Calculated properties

formula & space group & case & method & remark & surface energy [J/m2] \\
\hline
Ta8Nb3 (110) surface & C2/m & thickness t = 8.9 Å & HISS & doubtful: it includes the strain energy of another functional's geometry & 2.9 \\
Rh2Sn (001) surface & Pnma & thickness t = 16.0 Å & HSE06 & doubtful: it includes the strain energy of another functional's geometry & 1.7 \\